Computed values

| crystal | space group | case | theory | result |
|---|---|---|---|---|
| TaLi7O6 | R3 | 4f7/2 core orbital of tantalum | HSE06 | binding energy below the valence band edge 22.73 eV |
| CuC2O2N2H10Cl2 | P-1 | - | r2SCAN+rVV10 | F_vib including zero-point energy at 50 K 210 meV atom⁻¹; F_vib including zero-point energy at 100 K 209 meV atom⁻¹; F_vib including zero-point energy at 200 K 201 meV atom⁻¹; F_vib including zero-point energy at 298 K 189 meV atom⁻¹; F_vib including zero-point energy at 600 K 131 meV atom⁻¹; F_vib including zero-point energy at 1000 K 17 meV atom⁻¹ |
| Ga2CoGd | Cmmm | - | r2SCAN | max. phonon frequency 311 1/cm; centroid of the phonon DOS 148 1/cm; first-moment Debye temperature 284 K; maximum phonon gap 0 1/cm; zero-point energy (ZPE) 27.5 meV atom⁻¹; cV(298 K) 0.267 kJ/(kg K) |
| AlIn7P8 | F-43m | electron transport | r2SCAN+SOC | peak τ-scaled power factor σS²/τ at 300 K 1.5 ×10¹⁰ W/(m K² s); peak τ-scaled power factor σS²/τ at 600 K 9.1 ×10¹⁰ W/(m K² s); peak τ-scaled power factor σS²/τ at 900 K 30 ×10¹⁰ W/(m K² s) |